Simulation summary

r²SCAN run on Y3Pd (Cmcm), at 6 GPa finished: average volume per atom = 25.1 Å3/atom
GGA-PBEsol run on monoclinic Ag2CuNiO4 (P2/m), +1% (001) biaxial strain (remark: doubtful) finished: average volume per atom = 11.5 Å3/atom